DFT (r2SCAN) gives CdPbHg6Se8 (Pm) a mixing enthalpy with respect to Pmn21 CdHg3Se4 and Pmn21 PbHg3Se4 of 4.418 meV per atom.